Calculated properties

[DFT-r2SCAN] Dy₃Au₃Bi₄ intermetallic (I4̄3d): enthalpy of formation = -0.75 eV per atom
[DFT-r2SCAN] Zr₆ON₅ (C2/m): enthalpy of formation = -2.06 eV per atom
[r2SCANh] zinc beryllium tantalum nitride (Zn₁₅BeTa₈N₂₄) (P1): enthalpy of formation = -0.73 eV per atom
[DFT-r2SCAN] niobium sulfide (Nb₂S) (C2/m): enthalpy of formation = -0.78 eV per atom
[r2SCAN+U] cesium oxide (Cs₂O₂) (Immm), spin-unpolarized: enthalpy of formation = -1.22 eV per atom [expt.: Cs2O2 (Immm): formation enthalpy = -120.5 kcal/mol]
[DFT-r2SCAN] Li₂CaSiO₄ (I4̄2m): enthalpy of formation = -2.91 eV per atom
[DFT-r2SCAN] praseodymium rhodium silicide (Pr₂Rh₃Si) (R3̄m): enthalpy of formation = -0.86 eV per atom
[r2SCAN+rVV10] BaCu2Se3 (Cmcm): enthalpy of formation = -0.85 eV per atom
[DFT-r2SCAN] magnesium zirconium oxide (MgZrO₃) (R3̄): enthalpy of formation = -3.38 eV per atom
[DFT-r2SCAN] hafnium zirconium arsenide (HfZrAs) (Pnnm): enthalpy of formation = -1.01 eV per atom
[DFT-r2SCAN] wurtzite CdS (P63mc): enthalpy of formation = -0.81 eV per atom [expt.: formation enthalpy = -161.9 kJ/mol, or -0.839 eV/atom (greenockite, 298.15 K)]
[DFT-r2SCAN] hafnium tantalum carbide (HfTaC₂) (R3̄m): enthalpy of formation = -0.91 eV per atom